crystal; system; method; remark; result
InGaZnO4 (amorphous, low density, 5.24 g/cm³); "metal with a share of the trapped electrons at interstitial H (charge -1; with two electrons trapped on metals)"; DFT-r2SCAN; "such values missed their lab check; a learned potential made the glass; some sites may ionize in a larger cell; most sites include a lasting rearrangement of the glass; most sites are probably less stable than at charge +1"; "⁶⁷Zn QCC magnitude (C_Q), avg. of 5 sites where the metal is Zn 24.8 MHz; minimum magnitude of the ⁶⁷Zn quadrupolar coupling constant C_Q over 5 sites where that atom is Zn 11.6 MHz; maximum absolute nuclear quadrupole coupling constant C_Q of zinc-67 among 5 sites where that atom is zinc 41.4 MHz; 1σ scatter of absolute ⁶⁷Zn C_Q values over 5 sites occupied by Zn 11.2 MHz"
amorphous oxide of Ga and Zn in the atomic ratio 1:1; nearest metal to an H on metal at an O vacancy holding one H (charge +1); DFT-r2SCAN; "such values missed their lab check; a learned potential made the glass; some sites include a lasting rearrangement of the glass"; "⁶⁷Zn QCC magnitude (C_Q), avg. of 10 sites where the metal is Zn 21.8 MHz; minimum magnitude of the ⁶⁷Zn quadrupolar coupling constant C_Q over 10 sites where that atom is Zn 8.1 MHz; maximum absolute nuclear quadrupole coupling constant C_Q of zinc-67 among 10 sites where that atom is zinc 50.3 MHz; 1σ scatter of absolute ⁶⁷Zn C_Q values over 10 sites occupied by Zn 11.3 MHz"